DFT results

We ran PBEsol+DMFT on In substituting for Ge in Ti2Ge (space group I4/mcm) (1 in 8) and found that its maximum PM-phase persistent d-shell moment is 0.124 Bohr magnetons and its largest equal-time local magnetic moment of any d shell is 1.660 Bohr magnetons.
When tetragonal CoNi3Cu2 (110) (space group P4mm) (3.5 Å thin film) is calculated with LDA+SOC (remark: doubtful: it includes the strain energy of another functional's geometry), the surface energy per unit area is 2.57 J/m².
When monoclinic Ti6VFe2Pt3N3 (space group C2/m) is calculated with DFT-r2SCAN, the net magnetization is 0.41 μB per atom.
We ran HSEsol on Co2Pd (space group P-62m) (remark: doubtful: the cells may be in different spin or electronic states, so their differences needn't come from the stated change) and found that its density of states within about 0.2 eV of the Fermi energy is 0.365 states/eV per atom, its spin polarization ratio near the Fermi energy is -40.44 % and its maximum local spin moment is 2.177 Bohr magnetons.
We ran DFT-r2SCAN on the (010) surface of TiMoAl2 (space group Imm2) (12.6 Å film) and found that its density of states within about 0.2 eV of the Fermi energy is 0.652 states/eV per atom.
When orthorhombic Mg2MnO3 (space group Immm) is calculated with DFT-HSE06, the calculated largest gap near EF is 3.817 eV, the calculated E_gap (HOMO-LUMO) is 3.817 eV and the maximum local spin moment is 4.364 Bohr magnetons.
When cubic ruthenium diselenide is calculated with HSE06@PBE, the calculated direct gap Eg,dir is 1.305 eV.
We ran DFT-r2SCAN on monoclinic BaAgInP2 (001) (space group C2/m) (9.1 Å thin film) and found that its surface energy per unit area is 0.35 J/m².
When a (110)-oriented film of K2NaZnF6 (thickness ~9 Å, Cl replacing the outermost F atoms) is calculated with DFT-PBEsol, the density of states within about 0.2 eV of the Fermi energy is 0.118 states/eV per atom.
When tetragonal manganese distannide (space group I4/mcm) is calculated with HSE03 (remark: doubtful), the net spin magnetization integrated over the cell is 26.42 Bohr magnetons.
We ran CAM-B3LYP on Cs2I3Br (space group Cm) and found that its Debye temperature ΘD from the average sound velocity is 62.79 K.
We ran PBEsol+D3(BJ) on monoclinic Ga4TeSe2S (space group Pm) (remark: doubtful: it includes the strain energy of another functional's geometry) and found that its ΔHf is -0.48 eV/atom.